| Crystal | Symmetry | Functional | Electronic density of states near the Fermi level (within about 0.2 eV) [states/eV per atom] | Fermi-surface average of vF [10⁵ m/s] |
|---|---|---|---|---|
| rock-salt titanium nitride | Fm-3m, No. 225 | PBEsol+SOC | 0.402 | 7.332 |